When a neutral Te atom on Si's site in H-covered Si(001)-2×1 (2.36 nm² cell) is calculated with r²SCAN+rVV10, the mean length of the Te atom's bonds to the host (in the ninth atomic layer) is 2.67 Å and the mean length of the Te atom's bonds to the host (in the top atomic layer, without that site's H) is 2.64 Å.